DFT (r2SCAN) run on Ba2OsN4 in P2_1/m, monoclinic finished: magnetic moment = 0.00 μB per atom
an optimally tuned hybrid run on VBO4 in I-4, tetragonal finished: calculated energy band gap = 5.42 eV
HSE06+D3 run on Na2CaO2 in P-3m1, trigonal finished: magnetic moment = 0.00 μB per atom
r2SCAN+rVV10 run on Sr2Pt10H in Cmmm, orthorhombic finished: maximum plasma frequency = 5.10 eV, ω_p,max/ω_p,mid = 1.2
DFT (PBE) run on Tl6SbI3 in Fm-3m, cubic finished: ρ_calc = 4.92 g/cc, energy above the convex hull of competing phases = 331 meV per atom, atomisation energy per atom = 1.95 eV per atom
r2SCAN+rVV10 run on GaGeTe3 in R-3 finished: electron effective mass for density of states calculations = 0.40 m_0, effective electron mass m_n* in the direction of lowest mass = 0.40 m_0, maximum directional electron effective mass = 0.42 m_0, energy of the next band above the CBM at the same k-point, relative to the CBM = 0.99 eV, hole density-of-states effective mass = 2.49 m_0, minimum eigenvalue of the hole effective-mass tensor = 0.29 m_0
r2SCAN+rVV10 run on Cs3TaTe4 in I-43m finished: magnetic moment = 0.00 μB per atom
DFT (PBEsol) run on AcNbO3 in Imma, orthorhombic, wavelength: 633, thickness: 200 finished: colour coordinate a* = 15, CIELAB yellow-blue coordinate b* = 34, C*_ab = 37, solar absorptance of a flat surface = 45 %, light transmittance τ_v of a layer of thickness 200 nm under daylight illumination = 0.0 %, hyperbolic bandwidth = 0.00 eV
r2SCAN+D4 run on BN in Amm2 finished: ε(0) = 6.1; vs experimental value: BN (hexagonal, P63/mmc): static permittivity = 4.15 (ceramic, 298 K, hot-pressed, field parallel to pressing direction, 100 Hz to 100 MHz)
DFT (r2SCAN) run on Na2Nb2TeS3 in R3m finished: magnetic moment = 0.00 μB per atom
DFT (r2SCAN) run on Hg3As2O6 in P312, trigonal finished: ρ_calc = 8.61 g/cc, energy above the convex hull of competing phases = 46 meV per atom, atomisation energy per atom = 3.11 eV per atom, DOS at E_F = 0.07 per eV per atom
hybrid DFT (HSE06) run on LaLuO3 in Pnma finished: calculated energy band gap = 6.36 eV; vs experimental value: optical gap = 5.6 eV (perovskite)
DFT (r2SCAN) run on LiRhSe2 in P-3m1, trigonal finished: high-frequency dielectric constant ε_∞ = 15.17, lowest optical phonon frequency at Γ = 179 cm⁻¹, wavenumber of the highest vibrational mode at the Brillouin zone center with TO–LO splitting = 339 cm⁻¹
r2SCAN+rVV10 run on Be(N3)Cl in Pnna, orthorhombic finished: calculated smallest direct band-gap energy E_g,dir = 4.73 eV
PET-OMAD, harmonic (on a structure that the potential relaxed and DFT didn't) run on Na4HgTlSb in R3m, rhombohedral finished: minimum optical mode frequency at Γ from a machine-learning force field (MLFF, imaginary modes negative) = 32 cm⁻¹, maximum phonon frequency at Γ from a machine-learned interatomic potential (no NAC) = 199 cm⁻¹, minimum phonon frequency over cell-doubling q-points with a machine-learned interatomic potential (negative values denote imaginary frequencies) = 17 cm⁻¹, largest imaginary phonon frequency from a machine-learning potential (given as negative, 0 if none) = 0 cm⁻¹, highest phonon wavenumber calculated with a machine-learning force field = 204 cm⁻¹, first moment of the normalised phonon DOS from a machine-learned potential = 97 cm⁻¹
DFT (r2SCAN) run on HfTiNBr2 in P3m1, trigonal finished: formation energy = -1.52 eV per atom
DFT (r2SCAN) run on Sn2NbS2 in R3m, rhombohedral, wavelength: 633, thickness: 10 finished: solar absorptance of a flat surface = 33 %, light transmittance τ_v of a layer of thickness 10 nm under daylight illumination = 28 %, hyperbolic bandwidth = 0.05 eV, difference in %R between polarizations (λ = 633 nm) = 29 points
DFT (r2SCAN) run on BaTl4 in C2/m finished: hyperbolic bandwidth = 0.00 eV, C*_ab = 1, color coordinate L* = 85, colour coordinate a* = 0.00, CIELAB yellow-blue coordinate b* = -1, lowest of the three principal plasma energies = 2.75 eV
r2SCAN, from the Fermi surface run on NbBe12 in I4/mmm, tetragonal finished: average Drude plasma frequency = 4.70 eV
DD-r2SCANH with spin-orbit coupling run on Cs2NaBP2 in C2/m, monoclinic finished: bandgap difference (lowest direct − fundamental, DD-r2SCANH) = 0.21 eV
r2SCAN+rVV10 run on KSeCN in P2_1/c, monoclinic finished: formation energy = -0.41 eV per atom
hybrid DFT (HSE06) run on K2(ClF4)(HF2) in P-1, triclinic finished: ε(0) = 6.1
hybrid DFT (HSE06) run on K2GeF6 in P-3m1 finished: calculated smallest direct band-gap energy E_g,dir = 8.76 eV
hybrid DFT (HSE06) run on Bi(CN2)F in Pmmm, orthorhombic (remark: without LO-TO splitting) finished: highest-frequency Γ mode without LO–TO splitting = 1962 cm⁻¹
DFT (r2SCAN) run on KBiF6 in P4_2/mcm, tetragonal finished: magnetic moment = 0.00 μB per atom
DFT (r2SCAN) run on ReAsO6 in R-3 finished: magnetic moment = 0.00 μB per atom
DFT (r2SCAN) run on Y2ThC3 in P-3m1 finished: ρ_calc = 7.07 g/cc, energy above the convex hull of competing phases = 249 meV per atom, atomisation energy per atom = 6.37 eV per atom, DOS at E_F = 0.81 per eV per atom
hybrid DFT (HSE06) run on BiCdSe2I in C2/m, monoclinic finished: calculated energy band gap = 2.00 eV
r2SCAN+rVV10 run on Na3C in P-3, wavelength: 633, thickness: 10 finished: lowest of the three principal plasma energies = 1.61 eV, second-highest principal plasma energy divided by the highest = 1, spectral reflectance at 633 nm = 94 %, localised surface plasmon Q factor (−ε_1/ε_2) for 633 nm light = 10.32, color coordinate L* = 97, colour coordinate a* = 0.00
DFT (PBEsol) run on Li2PtAu in P4/mmm finished: V/N = 13.8 Å³/atom
DFT (r2SCAN) run on Au2Be3 in I4/mmm, tetragonal finished: ρ_calc = 11.25 g/cc, atomisation energy per atom = 3.69 eV per atom, DOS at E_F = 0.181 per eV per atom
hybrid DFT (HSE06) run on CsHg2F3 in P-6m2, hexagonal finished: calculated smallest direct band-gap energy E_g,dir = 2.55 eV